Computed values

r2SCAN run on amorphous Ga2O3, O atom (bonded to 3 Ga; 3.24 Å from the defect) at an O vacancy (charge +2; the missing O was bonded to 3 Ga; nearest metals Ga at 2.4 Å, Ga at 2.7 Å, Ga at 2.8 Å, Ga at 3.0 Å and Ga at 3.0 Å) (remark: such values missed their lab check; a learned potential made the glass) finished: quadrupole coupling C_Q of ¹⁷O = 6.63 MHz, field-gradient asymmetry η = 0.67
r2SCAN run on amorphous indium gallium zinc oxide with an atomic ratio of In:Ga:Zn = 1:3:6, O atom (bonded to 2 Ga and 1 Zn; 2.89 Å from the defect) at an O vacancy holding two H (charge 0; as two H on metals; the missing O was bonded to 2 Ga and 1 Zn; nearest metals Ga at 1.8 Å, Ga at 1.9 Å, Zn at 2.5 Å, Ga at 2.6 Å and Zn at 3.2 Å) (remark: not checked against measurements; a learned potential made the glass; with the core hole its sign may differ) finished: initial-state O 1s binding-energy shift (relative to its element's mean in the defect-free film) = 0.34 eV, initial-state O 1s binding-energy shift (relative to the same atom without the defect) = 0.02 eV
r2SCAN run on amorphous ternary oxide containing gallium and zinc in a mole ratio of 5 to 1, Ga atom (bonded to 5 O; 2.52 Å from the defect) at interstitial H (charge -1; as H on metal; nearest metals Ga at 1.6 Å, Ga at 2.1 Å, Ga at 2.5 Å, Ga at 3.0 Å and Ga at 3.7 Å) (remark: not checked against measurements; a learned potential made the glass; usually not the lowest form at this charge; includes a lasting rearrangement of the glass; without the cell's charged background, about 0.2 eV higher per unit of positive charge; with the core hole its sign may differ) finished: initial-state Ga 1s binding-energy shift (relative to its element's mean in the defect-free film) = -0.76 eV, initial-state Ga 1s binding-energy shift (relative to the same atom without the defect) = 0.07 eV
r2SCAN ΔSCF run on zircon-type ZrSiO4, N_O–P_Si, charge -2, atom: Zr with 7 O at 2.05 to 2.44 Å and 1 N at 2.16 Å, 2.2 Å from the defect (remark: such values missed their lab check, which had only other elements) finished: core-level Zr 3d binding-energy shift (relative to the perfect crystal) = -1.45 eV, initial-state part of the Zr 3d shift (relative to the perfect crystal) = -1.34 eV, final-state (screening) part of the Zr 3d shift (relative to the perfect crystal) = -0.11 eV
r2SCAN+rVV10 run on unsupported 6-cation-layer ZrO2 (100) slab cleaved from the cubic Fm-3m phase, H2O uptake: 2 per 26 Å² per face (remark: not checked against measurements; the film left that phase as it relaxed, and what it became depends on the search) finished: excess energy per surface area (mean of both faces, relative to the crystal and free H2O at 0 K) = -0.440 J/m², energy relative to the bulk monoclinic (P21/c) phase and free H2O at 0 K = 20.0 meV per cation
r2SCAN+rVV10 on rescaled r2SCAN geometries run on ruthenium oxide (space group P42/mnm), V_Ru–S complex, relative to the defect-free crystal, S adjacent to 3 O, H2S as S source and H2 as by-product, pure Ru as reservoir for the removed Ru (remark: not checked against measurements; run without spin, though r2SCAN would give the crystal moments) finished: solution energy (without zero-point energy) = 2.76 eV, solution energy (with zero-point energy from r2SCAN) = 2.72 eV
HSE06 on r2SCAN geometries run on SiC (space group P63mc), interstitial He at the C core of the Frank partial of vacancy type, 4H polytype, Burgers vector 1/4[0001], line along ⟨11-20⟩, fault plane (0001), lowest core structure found, one defect per 12.3 Å of line (remark: the same calculation in r2SCAN missed its lab check in Si; the clean core has a lower form, which was corrected for; the core shifts or is rebuilt, so it depends on the defects' spacing; an electronic state is unsure) finished: binding energy to the dislocation (positive if they attract, charge 0) = 0.39 eV
rev-vdW-DF2 run on reaction Ti(N(CH3)2)3(Cp)* → Ti(cyclo[CCHCHCHCH])(N(CH3)2)3* + H* on Si-terminated C54-TiSi2(111) precovered with 13.2 H per nm², lateral cell area: 1.82 nm² (remark: the layer has a lower arrangement that the search missed; the surface itself rearranges; counts from the reactant's rearranged layer; the top may be too high, as its layer is in a higher form than the reactant's; the search may have missed a lower arrangement of the layer; may include a further rebuilding of the surface) finished: C-H distance in the transition state (breaking bond) = 1.53 Å, magnitude of the transition state's imaginary frequency (rigid slab) = 993 cm-1, net Bader charge on the adsorbate in the transition state = -1.62 e, zero-point correction to the forward barrier = -0.11 eV
PBEsol on HSE06 geometries run on a-Al2O3/a-SiO2 stack, O vacancy with added 2 H (charge 0; 2.2 Å into the amorphous Al2O3 from the interface; nearest its centre are H at 1.2 Å, Al at 1.7 Å and O at 1.8 Å) in a stack (remark: atoms' shifts narrowly missed their lab check; one small model of the interface) finished: initial-state O 1s binding-energy shift caused by the defect (one atom 3.5 Å from the defect's centre, the lower in value of 2 sorts there) = -0.37 eV, initial-state O 1s binding-energy shift caused by the defect (one atom 3.5 Å from the defect's centre, the higher in value of 2 sorts there) = 0.04 eV, initial-state O 1s binding-energy shift caused by the defect (one atom 3.6 Å from the defect's centre) = 0.10 eV, initial-state Al 2p binding-energy shift caused by the defect (one atom 3.6 Å from the defect's centre) = -0.30 eV, initial-state Al 2p binding-energy shift caused by the defect (one atom 3.7 Å from the defect's centre) = -0.08 eV, initial-state O 1s binding-energy shift caused by the defect (one atom 3.7 Å from the defect's centre) = 0.05 eV
LDA run on Pca2₁ Hf0.5Zr0.5O2 with 6.25% Al on cation sites and 3.12% H on anion sites, zero stress, one Hf15Zr15Al2O62H2 SQS supercell, coherent switching, oxygen moving across the cation planes, Pbcm pathway (remark: not checked against measurements) finished: switching barrier = 149.0 meV per formula unit, energy of the reversed state relative to the start, with the dopants left in place = 32.0 meV per formula unit, spontaneous polarization (half the charge switched along c) = 72.2 μC/cm²
rev-vdW-DF2 run on MoH2Cp2 adsorbed on Mo(321) precovered with 10.8 H per nm², 1.67 nm² cell (remark: an adsorbate's ring lies on the surface, and has nearly left its metal) finished: shortest bond from adsorbate Mo to surface Mo = 2.81 Å, shortest bond from adsorbate C to surface Mo = 2.16 Å, shortest bond from adsorbate H to surface Mo = 1.84 Å, longest C-C bond length within the adsorbate = 1.52 Å, longest Mo-C bond length within the adsorbate = 2.55 Å, longest Mo-H bond length within the adsorbate = 1.83 Å
HISS run on Cl_i in a-In-Ga-Zn-O (In:Ga:Zn = 1:1:4), at a site where it rests at charge -1 as a chloride ion, with Cl bonded to Zn at 2.43 Å, In at 2.57 Å, Zn at 2.77 Å, Fermi level at the conduction band minimum, against ½Cl2 (remark: a learned potential made the glass; not checked against measurements; one site in one model; includes a lasting rearrangement of the glass) finished: formation energy (charge -1) = -2.21 eV
r2SCAN+rVV10 run on amorphous InGaZnO4 surface with 6.9 OH groups per nm², band of the twist of SiH2 bonded to two O (one mode per cell) at the reacting site after the step O-SiH2(NHtBu)* + H2O → O-SiH2(OH)* + tBuNH2 (earlier: SiH2(NHtBu)2 binds at O-H and loses NHtBu as tBuNH2), A_cell = 1.2 nm² (remark: one small patch, and a learned potential made the glass; the product may have lower forms) finished: share of the named motion in the band = 71 %
RPBE run on Pt segregated at the Σ3 (112)[1-10] symmetric tilt grain boundary in fcc Cu, A = 0.63 nm² per solute (remark: the same calculation in r2SCAN missed its lab check) finished: segregation energy from a substitutional site in bulk Cu (negative if bound) (most stable site) = -0.08 eV
PBEsol run on tungsten silicide (space group I4/mmm), V_WV_Si (remark: the same calculation in r2SCAN missed its lab check on diffusion in compounds; a lower path may exist; may not be converged with the cell's size) finished: activation energy of diffusion, formation plus migration (in the basal plane, stoichiometric crystal at 300 °C) = 7.64 eV, activation energy of diffusion, formation plus migration (along c, stoichiometric crystal at 300 °C) = 9.11 eV
HSE06 on r2SCAN geometries run on amorphous ternary oxide containing indium and zinc in a mole ratio of 1 to 2, O atom (bonded to 2 In and 2 Zn at 1.90 to 2.22 Å), melt-quench model no. 5, without defects (remark: such values missed their lab check; a learned potential made the glass) finished: quadrupole coupling C_Q of ¹⁷O = -3.24 MHz